1. rutile TiO2/ZrO2 (001) superlattice, 5 and 1 cation planes in turn, stress-free, space group Cmcm, the ideal rutile cell's axes a ≤ b: r2SCAN+rVV10 (remark: not checked against measurements; the rutile cell can't hold a distortion that may lower it) lattice constant a 4.635 Å, lattice constant b 4.635 Å, lattice constant c 3.008 Å, volume per formula unit 32.30 Å³, largest deviation of a cell angle from 90° 0.7 degrees
2. hexagonal close-packed titanium: RPBE (remark: the lattice has imaginary phonons at 295 K in one or more functionals) lattice constant a 2.967 Å, lattice constant c 4.697 Å [measured: a = 2.95, c = 4.684 Å (hcp, 298 K, average of several determinations)]
3. Y-doped wurtzite GaN with Y on 8.33% of cation sites, (0001) epitaxial film, +1% biaxial strain, alloy modeled by one Ga44Y4N48 SQS: LDA (remark: not checked against measurements) lattice constant a 3.238 Å, lattice constant c 5.138 Å
4. rock-salt MgO supercell with 1 of its 16 Mg atoms replaced by Be, (111) film at +2% biaxial strain, space group Cm, pseudocubic axes a ≤ b ≤ c: LDA (remark: not checked against measurements) lattice constant a 4.191 Å, lattice constant b 4.194 Å, lattice constant c 4.194 Å, volume per formula unit 18.42 Å³, largest deviation of a cell angle from 90° 1.2 degrees
5. ZB Ga0.75Sc0.25N with O at 12.5% of the anion sites and charge-balancing vacancies at 4.17% of the cation sites, zero external stress, random alloy modelled by one Ga34Sc12N42O6 SQS: PBEsol (remark: not checked against measurements) lattice constant a 4.583 Å
6. boron nitride (#216): r2SCAN lattice constant a 3.613 Å [measured: a = 3.615 Å (zincblende, 298 K)]
7. rutile TiO2 with 1 Ti replaced by Zr in a supercell of 8 formula units, stress-free, space group C2/m, the ideal rutile cell's axes a ≤ b: r2SCAN+rVV10 (remark: not checked against measurements) lattice constant a 4.626 Å, lattice constant b 4.626 Å, lattice constant c 2.992 Å, volume per formula unit 32.01 Å³, largest deviation of a cell angle from 90° 0.7 degrees
8. rock salt ZnO with Sr on 4.17% of the cation sites, stress-free, one quasi-random Zn46Sr2O48 cell: LDA (remark: not checked against measurements) lattice constant a 4.253 Å
9. planar-constrained layered hexagonal phase of GaN with scandium occupying entire c-axis columns at a cation fraction of 25%, Ga36Sc12N48 cell at its equilibrium lattice parameters: LDA lattice constant a 3.390 Å, lattice constant c 4.516 Å
10. polar orthorhombic (Pca21) ZrO2 with La on 6.25% of the cation sites and Nb on 6.25% of the cation sites, stress-free, one quasi-random Zr28La2Nb2O64 cell: LDA (remark: not checked against measurements) lattice constant a 5.231 Å, lattice constant b 5.052 Å, lattice constant c 5.064 Å
11. rutile-structured TiO2, (001) film, -2% biaxial strain, space group P42/mnm, ideal rutile axes with a ≤ b: r2SCAN+rVV10 (remark: not checked against measurements) lattice constant a 4.492 Å, lattice constant b 4.492 Å, lattice constant c 2.992 Å, volume per formula unit 30.19 Å³
12. Ca-Zr co-doped wurtzite AlN with 16.7% Ca and 16.7% Zr on the cation sites, (0001) epitaxial film, +1% biaxial strain, alloy modeled by one Al32Ca8Zr8N48 SQS: r2SCAN+rVV10 (remark: not checked against measurements) lattice constant a 3.339 Å, lattice constant c 5.092 Å
13. rs-GaN with 6.25% Ge and 2.08% charge-compensating vacancies on the cation sites, zero external stress, random alloy modelled by one Ga44Ge3N48 SQS: r2SCAN+rVV10 (remark: not checked against measurements) lattice constant a 4.207 Å
14. wurtzite AlN with O on 6.25% of the anion sites and compensating vacancies on 2.08% of the cation sites, (0001) film at -1% biaxial strain, Al47N45O3 cell: r2SCAN (remark: not checked against measurements) lattice constant a 3.077 Å, lattice constant c 4.996 Å
15. Li-Zr co-doped wurtzite GaN with 12.5% Li and 25% Zr on the cation sites, zero external stress, random alloy modelled by one Ga30Zr12Li6N48 SQS: HSE06 (remark: not checked against measurements) lattice constant a 3.336 Å, lattice constant c 5.121 Å
16. perovskite SrTiO3 with 1 Al for Ti and 1 Nb for Ti in 4 formula units, lowest arrangement found, stress-free, space group P4/m, pseudocubic axes a ≤ b ≤ c: PBEsol (remark: not checked against measurements) lattice constant a 3.869 Å, lattice constant b 3.869 Å, lattice constant c 3.915 Å, volume per formula unit 58.60 Å³, mean bond angle at the anions that join octahedra 172.0 degrees
17. wurtzite AlN with 16.7% La on the cation sublattice, the La atoms occupying only every other basal plane, Al40La8N48 cell at its equilibrium lattice parameters: PBEsol (remark: not checked against measurements) lattice constant a 3.247 Å, lattice constant c 5.220 Å
18. rock salt AlN with Zn on 25% of the cation sites and Zr on 25% of the cation sites, stress-free, one quasi-random Al24Zn12Zr12N48 cell: r2SCAN (remark: not checked against measurements) lattice constant a 4.302 Å
19. the 180° domain wall on (010) in polar orthorhombic (Pca21) Hf0.821Y0.089Nb0.089O2, with the tetragonal pattern reversed and the polar layers in register, which is locally Pbca, one random arrangement of 168 sites: r2SCAN+rVV10 lattice constant a (of a single domain) 5.245 Å, lattice constant b (of a single domain) 5.034 Å, lattice constant c (of a single domain) 5.060 Å
20. wurtzite AlN:B with 16.7% cation substitution and B columns running along the c axis, Al40B8N48 cell at its equilibrium lattice parameters: r2SCAN (remark: not checked against measurements) lattice constant a 3.025 Å, lattice constant c 4.827 Å
21. In-doped wurtzite GaN with In on 33.3% of cation sites, (0001) epitaxial film, -1% biaxial strain, alloy modeled by one Ga32In16N48 SQS: PBEsol (remark: not checked against measurements) lattice constant a 3.266 Å, lattice constant c 5.391 Å
22. PdAl2 (Fm-3m): r2SCAN lattice constant a 5.903 Å
23. Ca-doped wurtzite ZnO with Ca on 25% of cation sites, (0001) epitaxial film, 0% biaxial strain, alloy modeled by one Zn36Ca12O48 SQS: PBEsol (remark: not checked against measurements) lattice constant a 3.365 Å, lattice constant c 5.239 Å
24. perovskite SrTiO3 with 1 N and 1 F both substituting for O per 4 formula units, lowest-energy configuration found, zero stress, space group P1, pseudocubic axes with a ≤ b ≤ c: PBEsol (remark: not checked against measurements; functionals give different space groups) lattice constant a 3.872 Å, lattice constant b 3.892 Å, lattice constant c 3.973 Å, volume per formula unit 59.87 Å³, mean bond angle at the anions that join octahedra 168.9 degrees
25. B3-type Ga0.75Sc0.25N with Gd at 8.33% cation-site occupancy, zero external stress, random alloy modelled by one Ga32Sc12Gd4N48 SQS: r2SCAN+rVV10 (remark: not checked against measurements) lattice constant a 4.650 Å
26. Gd-doped wurtzite GaN with Gd on 16.7% of cation sites, (0001) epitaxial film, 0% biaxial strain, alloy modeled by one Ga40Gd8N48 SQS: r2SCAN (remark: not checked against measurements) lattice constant a 3.298 Å, lattice constant c 5.280 Å
27. rutile TiO2 with 1 Si for Ti in 8 formula units, (110) film at 0% biaxial strain, space group C2/m, the ideal rutile cell's axes a ≤ b: r2SCAN+rVV10 (remark: not checked against measurements; for one orientation of the dopants) lattice constant a 4.539 Å, lattice constant b 4.539 Å, lattice constant c 2.921 Å, volume per formula unit 30.09 Å³, largest deviation of a cell angle from 90° 0.2 degrees
28. Al0.75Sc0.25N in the flat-layer P6_3/mmc-type hexagonal structure (planarity imposed), 4.17% of cation sites occupied by B, zero external stress, random alloy modelled by one Al34Sc12B2N48 SQS: PBEsol (remark: not checked against measurements) lattice constant a 3.358 Å, lattice constant c 4.297 Å
29. Gd-doped wurtzite Al0.83Sc0.17N with Gd on 4.17% of cation sites, zero external stress, random alloy modelled by one Al38Sc8Gd2N48 SQS: PBEsol (remark: not checked against measurements) lattice constant a 3.215 Å, lattice constant c 5.038 Å
30. Be-doped wurtzite ZnO with Be on 8.33% of cation sites, (0001) epitaxial film, +2% biaxial strain, alloy modeled by one Zn44Be4O48 SQS: r2SCAN (remark: not checked against measurements) lattice constant a 3.252 Å, lattice constant c 5.034 Å
31. zinc blende GaN with Sc on 33.3% of the cation sites, stress-free, one quasi-random Ga32Sc16N48 cell: PBEsol lattice constant a 4.614 Å
32. Li-Ta co-doped wurtzite AlN with 16.7% Li and 16.7% Ta on the cation sites, zero external stress, random alloy modelled by one Al32Li8Ta8N48 SQS: HSE06 (remark: not checked against measurements) lattice constant a 3.224 Å, lattice constant c 4.833 Å